{"compound": "Ni2Pd6Cu3 intermetallic", "space_group": "P-1, #2", "method": "DFT-r2SCAN", "volume [Å³ per atom]": 13}
{"compound": "YPt6Sn intermetallic", "space_group": "P4/mmm, #123", "method": "DFT-r2SCAN", "volume [Å³ per atom]": 17}
{"compound": "sodium lithium titanium oxide (Na3LiTi2O6)", "space_group": "C2/m, #12", "method": "DFT-r2SCAN", "volume [Å³ per atom]": 10}
{"compound": "C10H10Br2CdN2", "space_group": "Pnnm, #58", "method": "r2SCAN+rVV10", "volume [Å³ per atom]": 12}
{"compound": "Ti2Ni2GaSb", "space_group": "I-42d", "method": "DFT-r2SCAN", "volume [Å³ per atom]": 16}
{"compound": "cesium sodium antimonide (Cs3NaSb2)", "space_group": "C2/c, #15", "method": "r2SCAN+rVV10", "volume [Å³ per atom]": 42}
{"compound": "PaYGe2O8", "space_group": "I-4m2, #119", "method": "DFT-r2SCAN", "volume [Å³ per atom]": 13}
{"compound": "SrCs2H2Cl2", "space_group": "I4/mmm, #139", "method": "r2SCAN+rVV10", "volume [Å³ per atom]": 30}